Simulation summary

Calculations on La2ScZrN4 in Imma with r2SCAN yield a crystallographic density D_x of 6.63 g/cm^3, a decomposition energy ΔE_d (compound minus competing phases) of 99 meV atom⁻¹, an E_coh of 6.31 eV/atom and an electronic DOS g(E_F) of 0.18 per eV per atom.
Calculations on trigonal Li2Ga2Ge2Si8Se2S in P-3m1, No. 164 with r2SCAN+rVV10 yield an average volume per atom of 20.8 Å3/atom.
Calculations on the (001) surface plane of tetragonal Ir2Zn2Al in I4/mmm, No. 139 with r2SCAN yield a work function φ of 3.44 eV.
With r2SCAN, we obtain for the (112) surface plane of tetragonal Y2ThGeON4 in I4/mcm, No. 140 an ionization energy of 4.70 eV.